rhombohedral Cu3 Ni1 (space group R-3m) was studied in HSE12s, where its density of states within about 0.2 eV of the Fermi level equals 0.292 states/eV per atom and its mean Fermi velocity equals 9.461 10⁵ m/s. Within BLYP, tetragonal Ag1 Ba1 Ga3 (space group I4mm) (ε_biax = +2.4% in the (001) plane) (remark: doubtful) is found to have a density of states within about 0.2 eV of the Fermi level of 0.530 states/eV per atom and an energy relative to the unstrained cell of 4.027 meV/atom. tetragonal Sb1 Sc1 Se1 (space group P4/nmm) (uniaxially strained by +4.5% along [001], zero transverse strain) was studied in PBEsol, where its density of states within about 0.2 eV of the Fermi level equals 0.413 states/eV per atom, its energy relative to the unstrained cell equals 14.78 meV/atom and its uniaxial stress, positive in tension equals 4.143 GPa. tetragonal Ga2 Ge2 Lu1 (space group I4/mmm) (in the LaGa2Ge2 lattice) was studied in optB88-vdW, where its density of states within about 0.2 eV of the Fermi level equals 0.412 states/eV per atom. rhombohedral In2 S1 Sc2 (space group R-3m) (uniaxially strained by -1.5% along [11-20], zero transverse strain) was studied in r²SCAN, where its density of states within about 0.2 eV of the Fermi level equals 0.604 states/eV per atom, its energy relative to the unstrained cell equals 1.700 meV/atom and its uniaxial stress, positive in tension equals -1.627 GPa. tetragonal Ba1 Ga4 Ge3 (space group P4/mmm) was studied in r²SCAN+SOC, where its density of states within about 0.2 eV of the Fermi level equals 0.299 states/eV per atom. Within LAK, orthorhombic N2 Ta1 V1 (space group Pmn2_1) is found to have a density of states within about 0.2 eV of the Fermi level of 0.409 states/eV per atom. trigonal Co1 Cu1 In3 (space group P3m1) (ε_biax = +2% in the (11-20) plane) was studied in HSE06, where its density of states within about 0.2 eV of the Fermi level equals 0.301 states/eV per atom. trigonal Co3 Fe2 Ge1 (space group P-3m1) (uniaxially strained by -3% along [0001], zero transverse strain) was studied in MS-PBEl, where its density of states within about 0.2 eV of the Fermi level equals 0.424 states/eV per atom, its spin polarisation near the Fermi level equals -22.75 % and its largest spin moment on one atom equals 2.950 μB. Within HSE06, RbNaCdF6 (space group P312) (remark: doubtful: a missing or small moment may come from starting with too little spin, or none) is found to have a density of states within about 0.2 eV of the Fermi level of 1.176 states/eV per atom. tetragonal Cu1 Ir2 Sc3 (space group P4/mmm) was studied in HISS (remark: doubtful), where its density of states within about 0.2 eV of the Fermi level equals 0.286 states/eV per atom. tetragonal In1 Mg6 Sn1 (space group P4/mmm) was studied in PBEsol, where its density of states within about 0.2 eV of the Fermi level equals 0.431 states/eV per atom, its shear modulus (Hill average) equals 20.92 GPa, its Young's modulus (Hill average) equals 54.17 GPa, its elastic constant C11 equals 71.94 GPa, its elastic constant C12 equals 31.23 GPa and its elastic constant C13 equals 27.70 GPa. Within r²SCAN+rVV10, MoNi6Al (space group P4/mmm) is found to have a density of states within about 0.2 eV of the Fermi level of 0.748 states/eV per atom. Within PBEsol, monoclinic In8 Pb1 Sn1 (space group C2/m) (ε_biax = -0.8% in the (010) plane) is found to have a density of states within about 0.2 eV of the Fermi level of 0.443 states/eV per atom and a mean in-plane stress, positive in tension of -0.395 GPa. Within HSE06, Ta3Cu (space group P4/mmm) is found to have a density of states within about 0.2 eV of the Fermi level of 0.661 states/eV per atom, a mean Fermi velocity of 4.487 10⁵ m/s, a shear modulus (Hill average) of 61.76 GPa, a Young's modulus (Hill average) of 167.2 GPa, an elastic constant C11 of 259.8 GPa and an elastic constant C12 of 184.8 GPa. orthorhombic Ga1 H3 (space group Immm) was studied in optB88-vdW, where its density of states within about 0.2 eV of the Fermi level equals 0.188 states/eV per atom and its mean Fermi velocity equals 4.495 10⁵ m/s.